formula  space group  case  theory  remark  result
As-site-doped InAs (F-43m) with 5.6×10²⁰ Ge atoms per cm³ (3.12% of that sublattice)  -  periodic doping, neutral charge state, lattice vectors held at pristine r2SCAN+rVV10 values, SOC off  LAK on r2SCAN geometries  the same calculation in HSE06 missed its lab check  calculated band-gap change ΔEg for jellium hole doping of the pure host to the same carrier concentration 0.004 eV; increase in the optical gap ΔEg,opt (undoped host, equal hole density in jellium) 0.357 eV; Drude effective mass of the pure host with as many valence-band holes on a homogeneous negative background 0.492 m_e; unscreened Drude plasma frequency of the pure host with equivalent jellium-compensated hole doping 1.25 eV
InGaZnO4  P2/m  iron dopant on a gallium site (FeGa), Ga and Zn ordered in rows, charge +1, spin 2, about Cs symmetry, nucleus: Fe with 5 O at 1.81 to 1.98 Å, part of the defect and with the most spin  PBEsol on HSE06 geometries  transition-metal guests' couplings missed their lab check; the orbital term is left out, and may be large  isotropic hyperfine constant a of iron-57 -14.1 MHz; anisotropic ⁵⁷Fe hyperfine coupling constant b (A∥ = a + 2b) -4.09 MHz
SiO2(101) (α-cristobalite) with a trimethylsilyl (TMS) coverage of 2.4 nm⁻², bound through O, and an OH coverage of 2.4 nm⁻²  -  etch step (*O)Si(CH3)3 + FNO(g) → (*O)SiF(CH3)2 + CH3(NO)(g) (FNO replacing CH3), 1.63 nm² slab cell  RPBE//r2SCAN+rVV10  r2SCAN+rVV10 missed its lab check on barriers; a lower path may exist; a structure isn't fully relaxed  reverse reaction barrier with the products still adsorbed 3.42 eV
interstitial H near the interface of SiO2 on Si(001) under 1.5% biaxial compression  -  5.7 Å inside a-SiO2 from interface 1, coordinated by 1 O (q = +1) or 1 Si (q = -1)  HSE  one site in one model; one charge is only metastable; this method missed its lab check  thermodynamic transition level ε(+1/0) relative to the Si valence band maximum 1.58 eV; thermodynamic transition level (+1/0), energy below the conduction band minimum of Si -0.63 eV; (+1/0) charge transition level above the VBM of amorphous SiO2 5.44 eV; (+1/0) charge transition level below the CBM of amorphous SiO2 2.04 eV
gas-phase reaction ZnH(NiPr2) → Zn + HNiPr2  -  -  CCSD(T)//PBE0-D3(BJ)  not checked against measurements  enthalpy of reaction at 298 K 25.3 kJ mol⁻¹
a-InZnO (In:Zn = 1:5)  -  Zn atom (bonded to 4 O; to 5 O without the defect; 3.95 Å from the defect) at an O vacancy (charge +2; the missing O was bonded to 2 In and 2 Zn; nearest metals In at 1.8 Å, Zn at 2.2 Å, Zn at 2.5 Å, In at 2.9 Å and Zn at 3.2 Å)  r²SCAN  such values missed their lab check; a learned potential made the glass  ⁶⁷Zn quadrupole coupling C_Q (eQV_zz/h) 22.7 MHz; asymmetry parameter η of the electric field gradient tensor 0.77
the gas-phase dissociative electron attachment e⁻ + HNEtMe → C2H5⁻ + NHMe  -  parent molecule: ethylmethylamine  CCSD(T)//ωB97X-D3(BJ)  not checked against measurements  thermochemical onset at 0 K 3.68 eV
LaCuSi  P63/mmc  crystal structure from r2SCAN  r2SCAN + Boltzmann transport with a constant mean free path  not checked against measurements  relative resistivity change in a transverse magnetic field (orbital effect, averaged over three axes, B times mean free path of 100 T nm) 2.0 %; relative resistivity change in a transverse magnetic field (orbital effect, averaged over three axes, B times mean free path of 1000 T nm) 59 %; orbital Δρ/ρ (B ∥ I, three-axis average, Bℓ = 100 T nm) 0.27 %; orbital Δρ/ρ (B ∥ I, three-axis average, Bℓ = 1000 T nm) 4.5 %
bare RuAl(110)  -  surface Al atom (bonded to 6 Ru and 4 Al, and to I and Ti of the adsorbate; 0.1 Å below the adsorbate-free surface's top heavy atom; one of 2 alike) beside reacted TiI4 (split into I3Ti (on Al and Ru) and I (on Al and Ru)), coverage 1.00 per nm²  PBEsol ΔSCF on r2SCAN+rVV10 geometries  its lab check passed, but had no case like this; other products may be lower  ΔBE(Al 2p3/2) vs. the substrate peak 0.39 eV
heavily zirconium-doped ZnO (P63mc, 6.25% of the zinc replaced, 2.6×10²¹ dopant atoms/cm³)  -  periodically repeated neutral dopants, lattice constants fixed at the undoped r2SCAN values, no SOC  r²SCAN  the same calculation in HSE06 missed its lab check  calculated doping-induced band gap change between the host-like band edges -0.156 eV
Si  -  aluminum at an interstitial site (Al_i), N_defect = 1e20 cm^-3, charge state +1, free-carrier scattering omitted  PBEsol (partly with r2SCAN force constants) + T-matrix and Boltzmann transport  the same calculation in r2SCAN missed its lab check on dopants that give free carriers; from a small supercell, whose images affect the defect strongly  average phonon-defect scattering rate at 1 THz 0.063 ns⁻¹; average phonon-defect scattering rate at 1.5 THz 0.40 ns⁻¹; average phonon-defect scattering rate at 2 THz 1.9 ns⁻¹; average phonon-defect scattering rate at 3 THz 66 ns⁻¹; average phonon-defect scattering rate at 4 THz 63 ns⁻¹; average phonon-defect scattering rate at 6 THz 53 ns⁻¹
SiBr3I adsorbed on Si-terminated C49-TiSi2(021) (axes a < c < b)  -  -  rev-vdW-DF2  -  change in zero-point vibrational energy (ZPVE) upon adsorption 0 eV; sum of net atomic Bader charges over the adsorbate -0.25 e; work function change upon adsorption at one adsorbate per 1.36 nm² 0.03 eV; highest harmonic wavenumber of the adsorbate 432 cm^-1
loss of OH from GeO(OH)2 to give GeO(OH) in the gas phase  -  -  r2SCAN-D4//ωB97X-D3(BJ)  not checked against measurements  bond dissociation energy D_0 3.71 eV
an isolated pair of neutral H and He atoms  -  lowest electronic state found, relative to the separate atoms  scalar-relativistic LDA  not checked against measurements  potential energy of interaction with the atoms 0.25 Å apart 39.47 eV; potential energy of interaction with the atoms 0.3 Å apart 26.98 eV; potential energy of interaction with the atoms 0.35 Å apart 19.29 eV; potential energy of interaction with the atoms 0.4 Å apart 14.36 eV; potential energy of interaction with the atoms 0.45 Å apart 11.05 eV; potential energy of interaction with the atoms 0.5 Å apart 8.740 eV
Co–Ir pair (neutral atoms, isolated)  -  lowest electronic state found, head-on collision, vs. center-of-mass energy  scalar-relativistic LDA  not checked against measurements  closest-approach distance at 300 eV 0.853 angstrom; closest-approach distance at 1000 eV 0.647 angstrom; closest-approach distance at 3000 eV 0.4727 angstrom
freestanding (011)-oriented Hf0.5Zr0.5O2 thin film 8 cation layers thick, cut from the ferroelectric orthorhombic Pca2_1 phase  -  polar axis c, Hf and Zr in alternate planes, at +1.5% biaxial strain, with 1 × (OH⁻ added on the positive face and H⁺ added on the negative face) per 39 Å² cell  r2SCAN+rVV10  not checked against measurements  surface formation energy (mean of both faces, relative to the equally strained crystal and free H2O at 0 K) 1.43 J m-2; energy relative to the bulk monoclinic (P21/c) phase without strain and free H2O at 0 K 485.3 meV per cation; energy of the equally strained parent crystal relative to the unstrained bulk monoclinic (P21/c) phase 55.8 meV per cation
amorphous In-Ga-Zn oxide (In:Ga:Zn = 2:2:1)  -  metal atom (of those within 4 Å) whose 1s level changes most at interstitial H (charge +1)  r²SCAN  such values missed their lab check; a learned potential made the glass; some sites include a lasting rearrangement of the glass  absolute ⁷¹Ga C_Q (highest of 11 sites where that metal is Ga) 39.5 MHz; 1σ scatter in the magnitude of C_Q(⁷¹Ga) over 11 sites occupied by Ga 8.3 MHz; size of the quadrupole coupling C_Q of ⁷¹Ga (mean over the 8 sites where it's bonded to 4 O) 22.9 MHz; size of the quadrupole coupling C_Q of ⁷¹Ga (mean over the 3 sites where it's bonded to 5 O) 17.9 MHz
Br_Si in ZrSi2(021) (Si termination, depth 0.4 Å)  -  axes c < a < b  BEEF-vdW on rescaled rev-vdW-DF2 geometries  the same calculation in rev-vdW-DF2 missed its lab check on pure metals  ΔE for host + HBr(g) → host with Br replacing one Si + ½ H2(g) + Si(s) -1.28 eV; E_seg (vs. equivalent site 5.3 Å deep, negative when this site is preferred) -3.25 eV
MgAl2O4 spinel  Fd-3m  chromium dopant on a magnesium site (CrMg)  r2SCAN with HSE06 band edges  this method missed its lab check on levels  ZPL energy for hole capture by the 0 charge state 4.10 eV; lattice reorganization energy λ (h⁺ capture, initial q = 0) 1.24 eV; average phonon energy for hole capture in charge state 0 83 meV; lower limit of the Huang-Rhys parameter for hole capture at q = 0 15.0; classical hole capture barrier (q = 0) 1.66 eV; emission bandwidth at 300 K for hole capture by a center of charge 0 0.78 eV
C  Fd-3m  iron at an interstitial site (Fe_i), charge state +1, 1 unpaired electron  HSE  from a small supercell, whose images affect the defect strongly  nearest-neighbor Fe–C distance 1.72 angstrom; Fe–C stretching force constant for the nearest C atom 28.6 eV/Å²; Fe–C distance (2nd to 3rd nearest C atoms) 1.73 angstrom; bond-stretching force constant between iron and each of its 2nd to 3rd closest carbon atoms 25.3 eV/Å²; distance between Fe and its 4th closest C neighbour 1.82 angstrom; spring constant along the line from iron to the 4th closest carbon atom 19.7 eV/Å²
gas-phase reaction HfCpCl3 + B(OH)(OSiH3)2 → Hf(OB(OSiH3)2)Cl3 + CpH  -  second reactant: a molecular model of boron's hydroxyl; surface modeled: silica  PW6B95-D3(BJ)//ωB97X-D3(BJ)  not checked against measurements; another of the model's groups binds in the highest saddle, which may lie too low; part of the path wasn't followed, so the barrier may be higher  298 K activation enthalpy for the singlet channel measured from the separated-reactant asymptote 73.3 kJ mol⁻¹
non-crystalline Al2O3 layer over a non-crystalline InGaZnO4 underlayer  -  O vacancy (charge +2; 6.4 Å into the amorphous InGaZnO4 from the interface; nearest its centre are O at 1.2 Å, Zn at 2.1 Å and Zn at 2.1 Å) in a stack  PBEsol on HSE06 geometries  atoms' shifts narrowly missed their lab check; one small model of the interface; includes a wider rearrangement of the stack; atoms move off their sites; the defect has rebonded away from its first site  initial-state O 1s binding energy shift due to the defect, for a single atom 3.6 Å from the defect centre 0.55 eV; initial-state O 1s binding energy shift due to the defect, for a single atom 3.7 Å from the defect centre 0.55 eV; initial-state Ga 2p binding energy shift due to the defect, for a single atom 3.7 Å from the defect centre 0.49 eV; initial-state O 1s binding energy shift due to the defect, for a single atom 3.8 Å from the defect centre 0.46 eV
a-SiCN:H (21 at.% H, Si46N32C26H28)  -  reaction Si-C + HF → Si-F + H-C of one molecule with one Si-C bond, avg. over 3 typical bond sites  r2SCAN on r2SCAN+rVV10 geometries  barely checked against measurements; the glass is a bond-switching model; this glass's gap and easiest reactions may be those of defects; probably about 0.2 eV too low, to judge by coupled cluster on molecules; many such bonds gave no path  relative TS energy ΔETS (w.r.t. the gas-phase reactant and guest-free glass) 1.15 eV; energy barrier relative to the most stable pre-reaction complex at the bond 1.16 eV
reactant complex (RC) for the ligand-exchange reaction TiF4 + Al(CH3)2Cl → TiClF3 + Al(CH3)2F in the gas phase  -  S = 0  ωB97X-D3(BJ)  -  Al–F distance (bond formed in the reaction) 1.76 angstrom; Al-F Mayer bond order (bond formed by the reaction) 0.67
w-AlN:Cr with Cr at 33.3% of cation sites  -  σ = 0, single SQS configuration, Al32Cr16N48  r2SCAN+rVV10  -  density 3.839 g/cc
gaseous SiH3(SMe)  -  name: (methanethiolato)silane  PBE0-D3(BJ)//ωB97X-D3(BJ)  not checked against measurements; the ion is at best metastable  adiabatic electron affinity (optimised anion fragmented but still loosely held together) -0.09 eV; anion vertical detachment energy (anion consists of loosely bound fragments) 3.16 eV
layer of adsorbed N(CH3)2 on silicon-terminated TaSi2 (10-12)  -  slab cell with a surface area of 1.53 nm²  r2SCAN+rVV10//rev-vdW-DF2  not checked against measurements; the surface itself rearranges  mean formation energy per adsorbate at 4.6 per nm², referenced to CH4(g), NH3(g) and H2(g) 1.26 eV; mean formation energy per adsorbate at 5.2 per nm², referenced to CH4(g), NH3(g) and H2(g) 1.43 eV; mean formation energy per adsorbate at 5.9 per nm², referenced to CH4(g), NH3(g) and H2(g) 1.64 eV
bare TiN(100)  -  surface N atom (bonded to 5 Ti, and to Mo of the adsorbate; level with the adsorbate-free surface's top heavy atom) beside the adsorbed product of the step MoO2Cl2 → MoO2Cl* + Cl*, coverage 0.86 per nm²  RPBE ΔSCF on r2SCAN+rVV10 geometries  its lab check passed, but had no case like this; the product may have lower forms  Fermi-referenced N 1s XPS binding energy calibrated to a single measured peak 397.49 eV; ΔBE(N 1s) vs. the substrate peak 0.27 eV
ZnO (wurtzite), Na content 4.17% and Y content 4.17% of cation sites  -  single-domain, fully relaxed Zn44Na2Y2O48 supercell, one special quasi-random structure  r2SCAN+rVV10  not checked against measurements  stiffness matrix element C11 195 GPa; stiffness matrix element C12 127 GPa; stiffness matrix element C13 113 GPa; stiffness matrix element C33 186 GPa; stiffness matrix element C44 35 GPa
m-HfO2(-111), clean surface  -  reaction Hf* + CH3SH(g) → Hf(SCH3)* + H* (on O) at a top Hf atom (originally bonded to 6 O), 1.31 nm² slab cell  r2SCAN+rVV10  not checked against measurements  reaction energy of the ligand uptake step -1.90 eV
Ru_Al in Al3Ti(110) (Al termination, depth 1.1 Å)  -  -  rev-vdW-DF2  -  height of the ruthenium atom over the uppermost atoms of the pristine surface -1.34 angstrom; off-site displacement of Ru 0.23 angstrom; Ru–Ti nearest-neighbour distance 2.65 angstrom; Ru–Al nearest-neighbour distance 2.73 angstrom; Bader charge on Ru -1.97 e; max. host atom displacement 0.15 angstrom
amorphous oxide with a metal composition of In:Ga:Zn = 1:3:2  -  O atom (bonded to 2 Ga and 1 Zn; 3.90 Å from the defect) at interstitial H (charge +1; as a hydroxyl; nearest metals Ga at 2.3 Å, Zn at 2.4 Å, Ga at 3.3 Å, Zn at 3.3 Å and Zn at 3.4 Å)  LAK on r2SCAN geometries  such values missed their lab check; a learned potential made the glass  C_Q(¹⁷O) 3.64 MHz